compound  system  method  remark  quadrupole coupling C_Q of ¹¹⁵In [MHz]
amorphous In-Ga oxide (In:Ga = 1:1)  In atom (bonded to 4 O and 1 H; to 5 O without the defect; 2.12 Å from the defect) at an O vacancy holding one H (charge +1; as H on metal; the missing O was bonded to 1 In and 2 Ga; nearest metals Ga at 1.9 Å, In at 2.2 Å, Ga at 2.4 Å, Ga at 2.9 Å and Ga at 3.5 Å)  LAK on r2SCAN geometries  such values missed their lab check, which had only other elements; a learned potential made the glass  141
amorphous mixed oxide of indium, gallium and zinc in the atomic proportions 3:1:1  In atom (bonded to 6 O; 3.44 Å from the defect) at an O vacancy holding one H (charge +1; as H on metal; the missing O was bonded to 1 In and 2 Ga; nearest metals Ga at 1.9 Å, Ga at 2.2 Å, In at 2.8 Å, In at 3.4 Å and In at 3.5 Å)  LAK on r2SCAN geometries  such values missed their lab check, which had only other elements; a learned potential made the glass  -294
amorphous indium-zinc oxide (1:1 In:Zn)  In atom (bonded to 5 O at 2.12 to 2.19 Å), defect-free, quenched sample 7  LAK on r2SCAN geometries  such values missed their lab check, which had only other elements; a learned potential made the glass  175
amorphous mixed oxide of indium, gallium and zinc in the atomic proportions 2:3:1  In atom (bonded to 6 O at 2.11 to 2.43 Å), defect-free, quenched sample 8  LAK on r2SCAN geometries  such values missed their lab check, which had only other elements; a learned potential made the glass  -187